DFT results

BaIr₂Sn₂ in #129, gap: HSE06 / Meep, on r2SCAN / two-pitch best-focus delta of the mask 6.0 nm / image contrast of the mask's dense lines 97.9 %
MnOs3Al2 in P-3m1, gap: HSE06 / Meep, on r2SCAN / two-pitch best-focus delta of the mask 7.5 nm / image contrast of the mask's dense lines 95.6 %
Hf₂TiPt₂AuZn₃ in #63, gap: HSE06 / Meep, on PBEsol / two-pitch best-focus delta of the mask 7.4 nm / image contrast of the mask's dense lines 94.0 %
HfTaC2 in R-3m, gap: HSE06 / Meep, on PBEsol / two-pitch best-focus delta of the mask 5.7 nm / image contrast of the mask's dense lines 96.2 %
YAl₃Ge₃ in #148, gap: HSE06 / an index that was given by hand (remark: with an index that was given by hand) / two-pitch best-focus delta of the mask 7.1 nm / thickness needed to block 193 nm light to OD 3 44 nm / image contrast of the mask's dense lines 93.5 % / 193 nm refractive index (RI) of the film 1.80 / film extinction coefficient at 193 nm 2.40
Ta₆InSn in #200, gap: HSE06 / an index that was given by hand (remark: with an index that was given by hand) / two-pitch best-focus delta of the mask 17.2 nm / thickness needed to block 193 nm light to OD 3 53 nm / image contrast of the mask's dense lines 93.1 % / 193 nm refractive index (RI) of the film 0.60 / film extinction coefficient at 193 nm 2.19
neodymium oxytungstate (Nd₂WO₆) in #19, gap: HSE06 / Meep, on r2SCAN+U with the gap of HSE06 / two-pitch best-focus delta of the mask 9.2 nm / image contrast of the mask's dense lines 99.9 %
Al5Se8 in P-4, gap: HSE06 / Meep, on r2SCAN+rVV10 / two-pitch best-focus delta of the mask 5.7 nm / image contrast of the mask's dense lines 97.5 %